DFT results

Compound  Space group  System  Functional  Remark  Result
c-[CH(O)CHCHCHCHCH]* + O* → c-[CCHCH(O)CHCHCH]* + OH* on Mo(321)  -  -  optB88-vdW//rev-vdW-DF2  the same calculation in rev-vdW-DF2 missed its lab check  activation barrier from reactants adsorbed at infinite separation 1.56 eV
a-InGaZnO (In:Ga:Zn = 2:1:3)  -  Zn atom (bonded to 5 O; 3.02 Å from the defect) at an O vacancy holding one H (charge +1; as H on metal; the missing O was bonded to 1 In and 2 Zn; nearest metals Zn at 2.0 Å, Zn at 2.2 Å, In at 2.5 Å, Zn at 3.0 Å and In at 3.1 Å)  r²SCAN  such values missed their lab check; a learned potential made the glass  ⁶⁷Zn NQCC (C_Q) -20.8 MHz; EFG asymmetry parameter η 0.73
tetragonal (P42/nmc) ZrO₂:Mn with Mn at a cation-site fraction of 6.25% and compensating V_O at an O-site fraction of 3.12%  -  unstressed, disorder represented by a single Zr₃₀Mn₂O₆₂ quasirandom cell  LDA  not checked against measurements  min(apc, bpc, cpc) 5.031 Å; intermediate pseudocubic lattice constant 5.033 Å; largest of the three pseudocubic cell lengths 5.091 Å
a-Al₂O₃ with a surface OH coverage of 7.2 per nm²  -  hexafluoroacetylacetone (enol) adsorbed, 1.11 nm² surface unit cell  transition-state theory on rev-vdW-DF2//r2SCAN+rVV10  not checked against measurements; one patch of a glass that a learned potential made; the slab has a lower form  Ea(molecular desorption, 250 °C) in the Arrhenius rate law 1.11 eV; log10 of the rate coefficient for molecular desorption in s⁻¹ at 150 °C 5.7; log10 of the rate coefficient for molecular desorption in s⁻¹ at 250 °C 8.3; log10 of the rate coefficient for molecular desorption in s⁻¹ at 350 °C 10.0; log10 of the rate coefficient for molecular desorption in s⁻¹ at 450 °C 11.2
ordered Hf₀.₅Zr₀.₅O₂  Pc  nearest-neighbor Vac_{Zr}–Hᵢ pair, ordered alloy, lowest-energy configuration for each charge state  HSE06  not checked against measurements  relaxation volume in charge state -1 with the Fermi level at the valence band maximum 4.7 Å3; relaxation volume ΔV_rel of the -1 charge state, Fermi energy at the conduction band edge 3.0 Å3; biaxial strain coefficient of the formation energy ((001) plane, tensile strain positive) in charge state -1, Fermi energy at the valence-band maximum 2 meV/%; dE_f/dε (uniaxial stress ∥ [100], tensile ε > 0, q = -1, EF = E_VBM) 71 meV/%
hydroxylated m-ZrO₂(-111) with 4.5 bridging OH groups per nm²  -  reaction O-H* + (O)2Zr(C5H5)(NMe2)* → (O)3Zr(C5H5)* + HNMe2 (later ligand exchange; following O-H* + ZrCp(NMe2)3 → O-Zr(C5H5)(NMe2)2* + HNMe2 and then O-H* + O-Zr(C5H5)(NMe2)2* → (O)2Zr(C5H5)(NMe2)* + HNMe2; the grafted Zr is bonded to three O of the surface), surface cell area 1.33 nm²  transition-state theory on RPBE//r2SCAN+rVV10  r2SCAN+rVV10 missed its lab check on barriers; the products lie above the transition state  log k (base 10, s⁻¹), 100 °C 0.6; log k (base 10, s⁻¹), 200 °C 3.1; log k (base 10, s⁻¹), 300 °C 4.8; log k (base 10, s⁻¹), 400 °C 6.0
amorphous indium gallium oxide with an atomic In:Ga ratio of 3:1  -  O atom (bonded to 2 In and 2 Ga; 3.93 Å from the defect) at interstitial H (charge -1; as a hydroxyl; nearest metals In at 2.5 Å, In at 2.7 Å, In at 2.7 Å, In at 2.7 Å and In at 2.8 Å)  HSE06 on r2SCAN geometries  such values missed their lab check; a learned potential made the glass; it may ionize in a larger cell; metals trap two of the electrons, and in HSE06 such forms are almost never as stable as charge +1  ¹⁷O quadrupolar coupling constant C_Q 2.84 MHz
the gas-phase dissociation SiPhCl3 → SiPhCl2 + Cl  -  -  B2GP-PLYP-D3(BJ)//ωB97X-D3(BJ)  not checked against measurements  bond dissociation energy at 0 K 4.68 eV
the reaction cyclo[CH2CH2CH2CH2CH2CH2CH2CH2]* → cyclo[CH2CH2CH2CH2CH2CH2CH2CH]* + H* on Rh(111)  -  -  harmonic transition-state theory on r2SCAN+rVV10//rev-vdW-DF2  the same calculation in rev-vdW-DF2 missed its lab check on barriers; the slab's lower magnetic state isn't used  log10 k_fwd (s⁻¹) at 200 °C 7.1; log10 k_fwd (s⁻¹) at 300 °C 8.2; log10 k_fwd (s⁻¹) at 400 °C 8.9; log10 of the backward rate constant in site⁻¹ s⁻¹ at 300 °C and unit coverages 7.2; log10 of the fraction of gas-phase collisions with the surface that lead to reaction at 300 °C 0.0
clean Ge(001)-2×1  -  reaction Ge2H6(g) → GeH3* + GeH3* (dissociative adsorption; the two halves go to facing atoms of two dimer rows) at whichever two nearby dimer atoms give the lowest path (bare Ge and bare Ge), 2.56 nm² cell  RPBE//r2SCAN+rVV10  not checked against measurements  binding energy before reaction (negative if bound) 0.21 eV; energy of reaction, from isolated reactants to product -0.60 eV; reaction energy at the most stable site found, from separated reactants to product -1.05 eV
the reaction CH2C(C)NCHC* → CHC(C)NCHC* + H* on Ni(111)  -  -  harmonic transition-state theory on rev-vdW-DF2  this method missed its lab check on barriers  log10 k_fwd (s⁻¹) at 200 °C 7.5; log10 k_fwd (s⁻¹) at 300 °C 8.6; log10 k_fwd (s⁻¹) at 400 °C 9.3; log10 of the backward rate constant in site⁻¹ s⁻¹ at 300 °C and unit coverages 8.4
a-InGaZnO (In:Ga:Zn = 1:1:2)  -  Ga atom (bonded to 4 O; 3.67 Å from the defect) at interstitial H (charge -1; as a hydroxyl; nearest metals Zn at 2.5 Å, Zn at 2.5 Å, Zn at 2.6 Å, Ga at 2.7 Å and In at 2.8 Å)  HSE06 on r2SCAN geometries  such values missed their lab check; a learned potential made the glass; metals trap two of the electrons, and in HSE06 such forms are almost never as stable as charge +1; includes a lasting rearrangement of the glass  NQCC C_Q for Ga-71 -16.9 MHz
an isolated pair of neutral Ti and Hg atoms  -  lowest electronic state found, classical scattering by the repulsive part of the potential, by centre-of-mass energy  scalar-relativistic ωB97M-V  not checked against measurements  transport cross section at 100 eV 4.62 Å²; transport cross section at 300 eV 2.86 Å²; transport cross section at 1000 eV 1.59 Å²; transport cross section at 3000 eV 0.853 Å²
an extra Na atom in amorphous silicon oxycarbide with 9% C and no H  -  Fermi level at mid-gap  r²SCAN  not checked against measurements; the glass is a bond-switching model  preferred charge state 1 e
IrSi  Pnma  H trapped at a vacancy of Si  RPBE on rescaled r2SCAN geometries  not checked against measurements  base-10 logarithm of the number of vacancies per host atom needed to bind half of the hydrogen atoms at 100 °C -13.6; base-10 logarithm of the number of vacancies per host atom needed to bind half of the hydrogen atoms at 400 °C -7.4; base-10 logarithm of the number of vacancies per host atom needed to bind half of the hydrogen atoms at 800 °C -4.5
SiFI adsorbed on Si-terminated ZrSi2(021) (axes c < a < b)  -  -  rev-vdW-DF2  this method missed its lab check  formation energy (gas-phase reference states: HF, SiH₄, HI, H₂) -2.89 eV
aluminum and gadolinium co-doped monoclinic HfO₂ (P21/c) on 3.12% and 3.12% of cation sites respectively, with 1.56% of O sites vacant for charge compensation  -  unstressed, disorder represented by a single Hf₃₀AlGdO₆₃ quasirandom cell  HSE06  -  mean static dielectric constant at fixed strain 17.1; lowest principal low-frequency permittivity at constant strain, electronic plus ionic 14.9; intermediate principal clamped static permittivity ε^S 17.9; highest principal component of the static clamped-strain permittivity 18.6
zinc-blende Ge₀.₅Si₀.₅  F-43m  Ni_{Ge}, ordered structure, neutral charge state, defect concentration 1×10²⁰ cm⁻³  PBEsol (partly with r2SCAN force constants) + T-matrix and Boltzmann transport  the same calculation in r2SCAN missed its lab check; rough, as its electronic state depends on the k-points; the real, disordered material conducts heat much less well; the force constants are rough  mean phonon-defect scattering rate τ⁻¹ at a frequency of 0.5 THz 0.68 ns⁻¹; mean phonon-defect scattering rate τ⁻¹ at a frequency of 1 THz 37 ns⁻¹; mean phonon-defect scattering rate τ⁻¹ at a frequency of 1.5 THz 270 ns⁻¹; mean phonon-defect scattering rate τ⁻¹ at a frequency of 2 THz 66 ns⁻¹; mean phonon-defect scattering rate τ⁻¹ at a frequency of 3 THz 100 ns⁻¹; mean phonon-defect scattering rate τ⁻¹ at a frequency of 4 THz 77 ns⁻¹
aqueous complex formation ([Co(H₂O)₆]^2+ + C₂H₄NO₂^- = [Co(C₂H₄NO₂)(H₂O)₄]^+ + 2 H₂O)  -  ligand, in any protonation state: glycinate  ωB97M-V/SMD//B3LYP-D4 with no outer waters  this method missed its lab check; the method's mean absolute error on like measurements is 8.1 log units  log stability constant (log₁₀ K) at 25 °C 13.1; ΔrG⦵(25 °C) -75.0 kJ/mol
MgO  Fm-3m  Cu migration by the interstitial mechanism, path: the lowest for long-range travel, charge +1  HSE06  not checked against measurements  lowest principal component of the activation elastic dipole tensor, transition state minus the orientation average of the ground state (positive if the crystal expands) -11.8 eV; second-largest eigenvalue of the migration dipole tensor P_sad − ⟨Pgs⟩, ground state averaged over its orientations, positive sign for dilation 3.4 eV; largest principal value of the saddle-point elastic dipole tensor relative to the orientationally averaged ground-state dipole tensor (positive for lattice expansion) 12.0 eV
O vacancy near the interface of amorphous Al₂O₃ on cubic bixbyite In₂O₃(001)  -  1.9 Å into the amorphous Al2O3 from interface 1, total charge 0, reaction: the O vacancy + H2 → 2 H on its cations  RPBE  one path at one site in one model; not checked against measurements  energy of the final state with respect to the neutral site plus free H₂ 0.47 eV
glassy HfSiO₄  -  reaction Si-O + H2 → Si-H + H-O of one molecule with one Si-O bond, at one 1.59 Å bond chosen for a low-energy saddle point, where the Si under attack has 4 O neighbours and the leaving O has 1 Si and 1 Hf, its other bond lying at 103° to this one  rev-vdW-DF2 on r2SCAN+rVV10 geometries  the same calculation in r2SCAN+rVV10 missed its lab check on reaction energies; a learned potential made the glass; other bonds change too; the search is unsure in glasses with a metal; the attacked bond doesn't fully break  ΔE_rxn (vs. free molecule + empty glass, negative = favourable) 0.60 eV
RhCl(PF₃)₂ adsorbed on RhAl(110) exposing both Al and Rh atoms  -  -  optB88-vdW//rev-vdW-DF2  the same calculation in rev-vdW-DF2 missed its lab check; some starts fell apart, so it may be short-lived  surface binding energy of the adsorbate, Eb (negative if bound) -3.14 eV; energy of formation from Rh(s), HCl(g), HF(g), PH₃(g) and H₂(g) -6.16 eV
oxygen vacancy in amorphous mixed In–Ga oxide, metal ratio In:Ga = 2:1  -  180-atom model no. 6, EF = E_CBM, chemical potential from ½O₂  DD-PBE0  a learned potential made the glass; not checked against measurements; corrected for the glass's own relaxation  E_f + Em (lowest formation energy, long-range migration barrier), q = +2 3.74 eV